Task: estimate the DFT-r2SCAN result for LiCd2GaS4 in Pmn2_1, orthorhombic.
Answer: calculated E_gap 2.6 eV

Q: What does DFT-r2SCAN give for LuMg2SbO6 in R3, rhombohedral?
A: The ΔEf is -2.7 eV per atom.

Task: estimate the DFT-r2SCAN result for the (010) surface of TbY2Pd in Pnma.
Answer: E_surf 1.1 J m⁻²

Q: What does r2SCAN+rVV10 give for Sc3SiTe2 in P-3m1, trigonal?
A: The ΔEf is -1.2 eV per atom.

Task: estimate the r2SCAN+rVV10 result for LiNbO3-type PbZnO3 in R3c.
Answer: incompressibility 154 GPa

Task: estimate the r2SCANh result for ordered Mg0.9375Zn0.0625S in Im-3m, cubic.
Answer: ΔEf -1.6 eV per atom

Q: What does r2SCANh give for InGa15N16 in Im-3m?
A: The bandgap calculated with spin–orbit coupling (SOC) is 1.72 eV, the mass density is 7.57 g/cm^3 and the energy relative to competing phases is 480 meV/atom.

Task: estimate the r2SCAN+rVV10 result for Li13Mg3 in Amm2.
Answer: calculated E_gap 0.0 eV

Q: What does DFT-r2SCAN give for LaYAu3 in Cmcm, orthorhombic?
A: The V/N is 24 Å³ per atom.

Q: What does r2SCANh give for Cu16CdSnB14Se32 in I-4 (no spin)?
A: The ΔEf is -0.2 eV per atom.

Q: What does r2SCAN+rVV10 give for SrRuSi2 in P21/m?
A: The mean energy for a set of vacant lattice sites is 1.96 eV.

Task: estimate the DFT-r2SCAN result for Nb2B3 in Cmcm.
Answer: surface energy of the most stable facet and termination in the B-rich limit 2.55 J m⁻² and WF of the most easily formed facet in its most stable termination at the boron-rich chemical potential limit 4.30 eV

Task: estimate the the study of doping limits (r2SCAN, against HSE06's band edges) result for bismuth tungstate in Aea2, orthorhombic.
Answer: n-type pinning energy below the CBM -0.06 eV and VBM-referenced Fermi energy at the hole-doping limit 1.29 eV

Q: What does DFT-r2SCAN give for BaAg2GeTe4 in I222, orthorhombic?
A: The mass density is 5.86 g/cm^3, the energy relative to competing phases is 9 meV/atom, the cohesive energy is 3.21 eV per atom and the N(EF) is 0.04 per eV per atom.

Task: estimate the DFT-r2SCAN result for MgHgCd2Se4 in I-42m, tetragonal.
Answer: r2SCAN electronic dielectric constant 6.50

Task: estimate the HSE06 with spin-orbit coupling where it matters, over all directions result for ZnBeSi2N4 in Pc, monoclinic.
Answer: electron effective mass m* 0.42 mₑ

Task: estimate the r2SCAN+rVV10 result for a (31-1)-oriented Ag8Cd3AuGe4Te12Se4 surface in Cm, monoclinic.
Answer: E_surf 0.4 J m⁻²

Q: What does DFT-r2SCAN give for the (001) surface of Ti2Pd9Tl in P4/mmm?
A: The E_surf is 1.2 J m⁻².

Task: estimate the r2SCAN+U result for TiV2O4 in P-1, triclinic (element: Li).
Answer: average binding energy of interstitial Li 1.72 eV, average lithium insertion voltage 1.72 V, volume expansion upon Li insertion 2.2 % and decomposition energy after filling with lithium (negative if stable) 11 meV/atom

Task: estimate the r2SCAN+rVV10 result for MnP-type nickel monosilicide (face: (0 1 1), rich: Si).
Answer: minimum surface energy among (011) terminations at the Si-rich end of the chemical potential range 1.92 J m⁻² and WF of the (011) termination with the lowest surface energy at the Si-rich chemical potential limit 4.74 eV

Task: estimate the r2SCAN, against HSE06's band edges result for substitutional W on the vanadium site in magnesium orthovanadate in Cmce, orthorhombic.
Answer: defect donor level below the conduction band edge 1.36 eV, trap depth of the deepest defect level, relative to the nearest band edge 1.36 eV, defect luminescence band maximum 2.65 eV and classical barrier for nonradiative carrier capture 1.84 eV

Task: estimate the DFT-r2SCAN result for zinc metasilicate in Pbca, orthorhombic.
Answer: modulus of rigidity 52 GPa and E-modulus 123 GPa

Q: What does phonons at Γ and the response to a field (r2SCAN+rVV10) give for orthorhombic germanium selenide (temperature: 300, carriers: holes, doping: 19)?
A: The εs (AMSET input) is 19.1 and the effective energy of the polar optical phonons is 26 meV.

Q: What does G0W0 with spin-orbit coupling give for CdBeSe2 in Pna2_1, orthorhombic?
A: The calculated E_gap is 3.2 eV.